Calculated properties

compound	symmetry	theory	result
NiZn intermetallic	C2/m, monoclinic	r2SCAN	states at the Fermi level 0.47 per eV per atom
Ag₃ZnAl₂ intermetallic	Pmmn, orthorhombic	r2SCAN	field gradient Vzz (Zn) -2.30 ×10²¹ V/m²; field gradient's asymmetry (Zn) 0.07; quadrupole coupling size (Zn) 6.77 MHz; highest NQR line (Zn) 2.03 MHz; field gradient Vzz (Al) -1.17 ×10²¹ V/m²; field gradient's asymmetry (Al) 0.23
TiIrPtGa intermetallic	I4̄m2, tetragonal	r2SCAN	states at the Fermi level 0.11 per eV per atom
CaYZnAl intermetallic	P4mm, tetragonal	r2SCAN	quadrupole coupling size (Al) 3.82 MHz; highest NQR line (Al) 1.15 MHz
strontium scandium rhodium oxide Sr₃ScRhO₆	R3̄c, rhombohedral	HSE06	calculated least direct gap 4.26 eV; calculated band gap with spin-orbit coupling 4.20 eV
PbAcO₂I	P2₁/m, monoclinic	r2SCAN+rVV10	calculated least direct gap 3.42 eV; calculated band gap with spin-orbit coupling 3.05 eV
thallium gold tin telluride TlAuSnTe₂	P2/c, monoclinic	r2SCAN+rVV10	permittivity at 633 nm (ε1) 12; permittivity at 633 nm (ε2) 18
Y₂ScCuAl₃Ge₂	Amm2, orthorhombic	r2SCAN	states at the Fermi level per eV per atom of its element (Y 4d) 0.59; states at the Fermi level per eV per atom of its element (Sc 3d) 0.72; states at the Fermi level per eV per atom of its element (Cu 3d) 0.14; states at the Fermi level per eV per atom of its element (Al 3p) 0.21; states at the Fermi level per eV per atom of its element (Ge 4s) 0.020; states at the Fermi level per eV per atom of its element (Ge 4p) 0.24
Hf2ZrIr3	Cmmm	r2SCAN	unscreened plasma energy of free electrons 5.71 eV; least unscreened plasma energy over polarisations 5.02 eV; lowest plasmon 15.29 eV; plasmonic quality −ε1/ε2 at 633 nm 0.11; sunlight absorbed by an opaque piece 40 %; daylight through a 10 nm film 30 %
C₁₀H₁₅N₃O₅	P2₁, monoclinic	r2SCAN+rVV10	electron density of states mass 9.9 m_e; effective density of conduction states at 300 K 7.8e+20 per cm³; distance to the next conduction band 0.00 eV; hole mass 7.5 m_e; hole density of states mass 5.9 m_e; effective density of valence states at 300 K 3.6e+20 per cm³
Ba₃FeSb₂O₆	C2/m, monoclinic	r2SCAN+U	states at Fermi level with spin-orbit coupling 0.19 per eV per atom
Sc2Pt2Ga	Immm	r2SCAN	mean Bader charge (Sc) 1.65 e; mean Bader charge (Pt) -1.69 e; mean Bader charge (Ga) 0.09 e
Cd₂GeP₄	Pnma, orthorhombic	r2SCAN	elastic constant (C11) 84.1 GPa; elastic constant (C12) 29.0 GPa; elastic constant (C13) 47.3 GPa; elastic constant (C22) 131 GPa; elastic constant (C23) 45.2 GPa; elastic constant (C33) 111 GPa
V3Ru2Ga2	R-3m	r2SCAN	formation energy -0.43 eV per atom
C9H13NO2S	P21	r2SCAN+rVV10	calculated band gap 4.24 eV
CeMoO₄Cl	P2₁/c, monoclinic	r2SCAN+U	calculated least direct gap 1.23 eV
C7H8BBrO3	P-1	r2SCAN+rVV10 shifted to the HSE06 gap	onset of direct absorption at 1 per μm 4.32 eV; calculated onset above band gap 0.08 eV; onset of direct absorption at 10 per μm 4.41 eV; direct absorption at 589 nm 0.00 per μm; efficiency of an ideal solar cell 0.5 μm thick by direct absorption 0.0 %
Sr2GaGe	P21/m	r2SCAN	mean Bader charge (Sr) 1.31 e; mean Bader charge (Ga) -1.07 e; mean Bader charge (Ge) -1.56 e
BaAl2Te4	Cccm	r2SCAN+rVV10 shifted to the HSE06 gap	refractive index at long wavelengths 2.52; electronic permittivity 6.36; refractive index at 589 nm 2.72; birefringence at long wavelengths 0.157; birefringence at 589 nm 0.203; onset of direct absorption at 1 per μm 3.30 eV
Ag6Se2ClF	R3	r2SCAN shifted to the HSE06 gap	calculated onset above band gap 0.61 eV; onset of direct absorption at 10 per μm 1.75 eV; direct absorption at 589 nm 26 per μm; efficiency of an ideal solar cell 0.5 μm thick by direct absorption 16.0 %
rubidium gold telluride RbAuTe	P6₃/mmc, hexagonal	r2SCAN+rVV10	formation energy -0.74 eV per atom
sodium lithium zinc hydride NaLiZnH₄	Cmcm, orthorhombic	r2SCAN	energy above hull 22 meV/atom; cohesive energy 2.16 eV/atom; density 2.06 g/cm³
KCaAsO₄·8H₂O	Amm2, orthorhombic	r2SCAN+rVV10	hole mass (along c) 5.0 m_e; hole mass (along b) 13 m_e; hole mass (along a) 34 m_e
CaCoGa₅ intermetallic	P4/mmm, tetragonal	r2SCAN	colour CIELAB (L*) 83; colour CIELAB (a*) -4; colour CIELAB (b*) -3; colour CIELAB (C*) 5
Ba2CeS4	Pbam	r2SCAN+rVV10	hole mass (along b) 2.3 m_e; hole mass (along c) 2.9 m_e; hole mass (along a) 4.8 m_e
rubidium lithium plutonium sulfide RbLiPuS₃	Cmcm, orthorhombic	r2SCAN+rVV10	formation energy -1.72 eV per atom
yttrium germanide Y₅Ge₃	I4/mcm, tetragonal	r2SCAN	magnetisation 0.051 T; spin polarisation at Fermi level 63 %
Sc₃Co₂Ag intermetallic	P4/mmm, tetragonal	r2SCAN	resistivity times mean free path along worst axis 105 ×10⁻¹⁶ Ω m²
CrTa2O5N	P21	r2SCAN+U	gap slope with pressure 5.1 meV/GPa; calculated gap slope with log volume -1.15 eV; calculated least direct gap slope with log volume -1.62 eV; log moment slope with log volume 0.23; hydrostatic bulk modulus 225 GPa
sodium lithium thallium bromide Na₃LiTl₄Br₈	R3̄m, rhombohedral	r2SCAN+rVV10 shifted to the HSE06 gap	refractive index at 589 nm (across c) 2.05; refractive index at 589 nm (along c) 2.15
C₂₁H₁₂Cl₂N₂O₃	P1̄, triclinic	r2SCAN+rVV10	mean Bader charge (C) 0.19 e; mean Bader charge (H) 0.14 e; mean Bader charge (O) -1.19 e; mean Bader charge (N) -0.81 e; mean Bader charge (Cl) -0.23 e
rubidium potassium lead fluoride RbKPb₂F₆	Amm2, orthorhombic	r2SCAN	electrons per atom (filled shells, Rb 4p) 6.0; band centre from the valence band top (filled shells, Rb 4p) -9.44 eV; electrons per atom (filled shells, K 3p) 6.0; band centre from the valence band top (filled shells, K 3p) -12.11 eV; electrons per atom (filled shells, Pb 6s) 1.8; band centre from the valence band top (filled shells, Pb 6s) -5.10 eV